compound & symmetry & system & method & result \\
\hline
Zr3Ge3N8 & R3, no. 146 & - & DFT (PBE) & a 10.04 Å; cell parameter along the c axis 6.603 Å \\
MoSeTe & P6_3mc, no. 186 & sheet, 1L & DFT-LDA & computed direct gap Eg,dir 1.277 eV \\
Al6PAs5 & Pm & neutral As-on-Al antisite (site 5 of 6), 24-atom cell & PBEsol+D3(BJ) & computed E_LUMO − E_HOMO 0.000 eV \\
HfZrN2 & Pmmn & (100) surface, 6.3 Å film & DFT (PBEsol) & specific surface energy 2.8 J m-2 \\